First-principles data

1. SnCa₃Se₄ in Cmmm, neutral Caᵢ, 32-atom cell, from the pure elements: r2SCAN meta-GGA formation energy 1.04 eV
2. CuY₂Te in P2₁/m: BLYP density of states within about 0.4 eV of the Fermi level 0.771 states/eV per atom
3. CaPb2Te3, (010) film, about 10 Å thick, with Zn for the outermost Ca: DFT (PBEsol) mean distance to the nearest neighbour 3.024 Å, height between the outermost atoms 6.367 Å, distance from a replaced site to the nearest atom of the rest of the film 2.752 Å
4. ordered BaS₀.₂Se₀.₈ in Immm, Cl_Se (site 2 of 2), 1 in 20: r2SCAN+D3(BJ) substitution energy -0.03 eV